| Formula | Space group | Functional | Remark | Result |
|---|---|---|---|---|
| ScFe$_4$Ga$_4$Al$_4$ | #139 | PBEsol | - | average current spin polarisation with electron–phonon scattering alone 31 %; maximum spin polarization of the phonon-limited current over all directions 60 %; magnitude of the mean phonon-limited current spin polarization 31 %; lowest principal resistivity ρ$_{min}$ at 300 K (phonon scattering only) 18.91 micro-ohm cm |
| PtVO4 | I41md | Boltzmann equation in the hybrid HSE06 | without scattering by spins | ratio of κ$_L$ along the most conductive direction to that along the least conductive at 300 K (Boltzmann transport, HSE06) 1.50; lattice thermal conductivity along the least conductive direction at 300 K (BTE, HSE06) 18.72 W/m·K; average lattice thermal conductivity at 300 K (HSE06) 21.86 W/m·K |